Simulation summary

When monoclinic ordered HgIn$_{1.5}$Ga$_{0.5}$Se$_{4}$ (space group No. 5) is calculated with r2SCAN, the effective mass of electrons is 0.13 m_0.

We ran PET-OMat-S (machine-learned potential) on the (010) surface of In4NPAs2 (space group Cm) (6.2 Å film) and found that its specific surface energy is 0.52 J m⁻².

We ran PBE+D3(BJ) on a two-dimensional crystal of monoclinic ordered W$_{0.5}$Mo$_{0.5}$O$_{2}$ (space group No. 8) (thickness of 2 layers) and found that its energy of cleavage is 0.47 J m⁻².

We ran PBEsol on a neutral Sb vacancy (next to 3 Al and 1 In) in rhombohedral ordered In$_{0.5}$Al$_{0.5}$Sb (space group No. 160) (28 atoms per supercell, pure elements as reference) and found that its E$_{form}$ is 3.03 eV.

When a neutral W-on-Mo antisite in TaW2MoN4 (space group P3m1) (32-atom cell) is calculated with PBE, the average displacement of first-nearest-neighbor atoms away from the defect site is -0.017 Å and the maximum host-atom displacement is 0.018 Å.

We ran PBEsol on the neutral Hf self-interstitial in monoclinic hafnium dioxide (24-atom cell, Hf-rich growth conditions) (remark: doubtful: it includes the strain energy of another functional's geometry) and found that its E$_{form}$ is 4.97 eV.

We ran PET-OMat-S (machine-learned potential) on the (100) facet of tetragonal Cd$_{2}$Al$_{5}$ intermetallic (space group No. 139) (4.4-Å-thick slab) and found that its specific surface energy is 0.72 J m⁻².

When the (11-20) surface of wurtzite CdTe (space group P63mc) (9.2 Å film) is calculated with SCAN (remark: doubtful: it includes the strain energy of another functional's geometry), the specific surface energy is 0.24 J m⁻².

When the (100) surface of GeSiO4 (space group P-421m) (4.3 Å film) is calculated with HSE06@PBE, the theoretical bandgap energy is 5.01 eV.

We ran MACE-MPA-0 (machine-learned potential) on the (010) facet of orthorhombic cobalt nickel silicide (CoNiSi$_{2}$) (space group No. 31) (10.3-Å-thick slab) and found that its specific surface energy is 2.23 J m⁻².

We ran LDA (VWN) on the (0001) surface of Fe3Sn (space group P63/mmc) (8.5 Å film) (remark: doubtful: it includes the strain energy of another functional's geometry) and found that its specific surface energy is 1.89 J m⁻².

When rhombohedral BiSbSe$_{3}$ (space group No. 160) is calculated with LDA, the bulk modulus is 48 GPa.

We ran PBEsol on the (100) surface of Pb5S2Se3 (space group I4/mmm) (8.5 Å film) and found that its VBM depth below vacuum is 4.62 eV.

When a neutral Ta vacancy in alumotantite (aluminum orthotantalate) (48 atoms per supercell, pure elements as reference) is calculated with PBEsol, the E$_{form}$ is 18.31 eV.

We ran PBE on the (100) facet of tetragonal yttrium bismuth oxide (Y$_{2}$BiO$_{2}$) (space group No. 139) (5.8-Å-thick slab) and found that its E$_{vac}$ − E$_{F}$ is 3.08 eV.

When the (11-20) surface of TlNaF2 (space group R-3m) (5.2 Å film) is calculated with HSE06@PBE, the VBM depth below vacuum is 5.82 eV.

When trigonal Cr$_{2}$W$_{2}$P$_{3}$N (space group No. 156) is calculated with r2SCAN (remark: doubtful: it includes the strain energy of another functional's geometry), the E$_{form}$ is -0.28 eV atom⁻¹.

When a two-dimensional crystal of δ-gallium monoselenide (thickness of 4 layers) is calculated with rev-vdW-DF2, the hole effective mass (harmonic mean over directions) is 2.303 m_0.

When δ-hafnium(III) nitride (001) (4.5-Å-thick slab) is calculated with PBE, the E$_{vac}$ − E$_{F}$ is 2.82 eV. Measurements on HfN (Fm-3m) find a work function of 3.7 eV.

When the (10-10) facet of rhombohedral magnesium nickel oxide (MgNiO$_{2}$) (space group No. 166) (3.5-Å-thick slab) is calculated with PBE, the VBM depth below vacuum is 4.88 eV.

When orthorhombic magnesium silicon nitride (space group No. 33) is calculated with PET-MAD-S 1.6 (machine-learned potential), the E$_{form}$ is -1.39 eV atom⁻¹.

When trigonal GeSi$_{2}$ (11-20) (space group No. 156) (H-terminated 3.9 Å slab) is calculated with PBE, the conduction band minimum below the vacuum level is 2.94 eV.

We ran PBE on the (110) facet of AlSb (aluminium antimonide) (19.8-Å-thick slab) and found that its specific surface energy is 0.55 J m⁻².

We ran LDA on a neutral Si vacancy (site 5 of 5) in orthorhombic ordered WGe$_{0.25}$Si$_{1.75}$ (space group No. 38) (24 atoms per supercell, pure elements as reference) (remark: doubtful: it includes the strain energy of another functional's geometry) and found that its E$_{form}$ is 3.06 eV.

When magnesium metasilicate ilmenite (10-11) (8.0-Å-thick slab) is calculated with PBE, the average nearest-neighbour interatomic distance is 1.781 Å, the slab thickness between the outermost nuclei is 7.487 Å and the minimum interatomic distance is 1.634 Å.

We ran PET-OMat-S (machine-learned potential) on monoclinic Ge$_{2}$Sb$_{2}$Te$_{5}$ (GST225) (space group No. 8) and found that its average volume per atom is 32.3 A^3/atom.

We ran MEAM (force field) on the (100) facet of tetragonal FeCoNi intermetallic (space group No. 107) (6.1-Å-thick slab) and found that its specific surface energy is 2.16 J m⁻².

We ran PBEsol on the (010) facet of orthorhombic palladium nickel silicide (PdNiSi$_{2}$) (space group No. 31) (5.4-Å-thick slab) and found that its specific surface energy is 1.94 J m⁻².

We ran PBE on a neutral Al vacancy (site 1 of 2) in tetragonal barium lead aluminum telluride (BaPbAl$_{4}$Te$_{8}$) (space group No. 89) (28 atoms per supercell, pure elements as reference) and found that its E$_{form}$ is 3.49 eV.

We ran SevenNet-l3i5+D3(BJ) (machine-learned potential) on In5GaSe6 (space group Cm) and found that its average volume per atom is 28.9 A^3/atom.

We ran TPSS on Cd substituting for Al in AgCuAl (space group Imm2) (11.1% Cd) and found that its density of states N(E) averaged over approximately E$_{F}$ ± 0.4 eV is 0.233 states/eV per atom.

When trigonal ordered In$_{0.5}$Ga$_{0.5}$As$_{0.5}$Sb$_{0.5}$ (11-20) (space group No. 156) (8.6-Å-thick slab) is calculated with PBEsol, the average nearest-neighbour interatomic distance is 2.533 Å, the slab thickness between the outermost nuclei is 7.036 Å and the minimum interatomic distance is 2.407 Å.